Calculated properties

Formula & Case & Method & Remark & Result \\
\hline
α-quartz SiO2(10-10) terminated by vicinal silanols at 7.6 per nm² & reaction O-H* + WF6 → O-WF5* + HF (first ligand exchange), 1.31 nm² slab cell & transition-state theory on HSE06-D3(BJ)//r2SCAN+rVV10 & r2SCAN+rVV10 missed its lab check on barriers & log₁₀ of the rate of crossing the barrier from the gas, per free site, in s⁻¹, at p = 1 Torr and T = 100 °C -3.1; log₁₀ of the rate of crossing the barrier from the gas, per free site, in s⁻¹, at p = 1 Torr and T = 200 °C -2.4; log₁₀ of the rate of crossing the barrier from the gas, per free site, in s⁻¹, at p = 1 Torr and T = 300 °C -1.9; log₁₀ of the rate of crossing the barrier from the gas, per free site, in s⁻¹, at p = 1 Torr and T = 400 °C -1.5; base-10 logarithm of the rate constant (s⁻¹) at 100 °C, with the adsorbed state as the initial state 3.5; base-10 logarithm of the rate constant (s⁻¹) at 200 °C, with the adsorbed state as the initial state 5.1 \\
mono-F-terminated Si(110), one F per top-layer Si & etch step (*Si)SiF3 + Br(g) → *Si• + SiBrF3(g) (Br• breaking the last Si-Si back bond; once the site has reacted with 2 F2), lateral cell area of 1.25 nm² & transition-state theory on HSE06-D3(BJ)//r2SCAN+rVV10 & this method missed its lab check on barriers; a lower path may exist; semilocal DFT tends to lower or remove radicals' barriers; without the halogen atom's spin-orbit coupling & log10 of the rate per vacant site in s⁻¹ for barrier crossing from the gas phase, 1 Torr and 25 °C -5.2; log10 of the rate per vacant site in s⁻¹ for barrier crossing from the gas phase, 1 Torr and 250 °C -1.2; log10 of the rate per vacant site in s⁻¹ for barrier crossing from the gas phase, 1 Torr and 600 °C 1.0 \\
(110) surface of germanium with every outermost atom terminated by a single fluorine atom & etch step (*Ge)(*GeF)2GeF + H2O(g) → (*Ge)(*GeF)2Ge(OH) + HF(g) (H2O replacing F), periodic slab with a lateral area of 1.36 nm² & transition-state theory on HSE06-D3(BJ)//r2SCAN+rVV10 & r2SCAN+rVV10 missed its lab check on barriers & base-10 logarithm of the reaction rate in s⁻¹ per unoccupied site, starting from the gaseous reactant at 1 Torr and 25 °C -0.1; base-10 logarithm of the reaction rate in s⁻¹ per unoccupied site, starting from the gaseous reactant at 1 Torr and 250 °C 0.4; base-10 logarithm of the reaction rate in s⁻¹ per unoccupied site, starting from the gaseous reactant at 1 Torr and 600 °C 0.8; log10 of the forward rate constant (s⁻¹) at 25 °C, starting from the adsorbed reactant 3.7; log10 of the forward rate constant (s⁻¹) at 250 °C, starting from the adsorbed reactant 7.1; log10 of the forward rate constant (s⁻¹) at 600 °C, starting from the adsorbed reactant 8.9 \\
β-Si3N4(0001) with respective NH2 and NH surface densities of 6.0 and 6.0 nm⁻² & reaction N-SiH2(NEt2)* + NH2 → N-SiH2(NEtCHMe)* + NH3 (hydrogen abstraction by a radical; following N-H* + SiH2(NEt2)2 → N-SiH2(NEt2)* + HNEt2; the grafted Si is bonded to one NH of the surface), periodic cell with a 1.50 nm² cross section & transition-state theory on r2SCAN+rVV10 & not checked against measurements & base-10 logarithm of the forward reaction rate (s⁻¹ per vacant site) for the gaseous reactant at 1 Torr and 200 °C 4.9; base-10 logarithm of the forward reaction rate (s⁻¹ per vacant site) for the gaseous reactant at 1 Torr and 300 °C 4.8; base-10 logarithm of the forward reaction rate (s⁻¹ per vacant site) for the gaseous reactant at 1 Torr and 400 °C 4.7 \\